r2SCAN+rVV10 run on ZnCd₃Te₄ in #121, (001) facet finished: surface energy σ = 0.48 J m⁻²
r2SCAN0 run on ScMoO4 in Pbcn finished: magnetization M = 0.00 μ_B/atom
r²SCAN run on Al₁₅InCu₁₆Se₁₆S₁₆ in #5, (203̄) facet finished: surface energy σ = 0.53 J m⁻²
r²SCAN run on Ag₇K₂₄SbF₄₈ in #2 finished: average volume per atom = 17.0 A^3/atom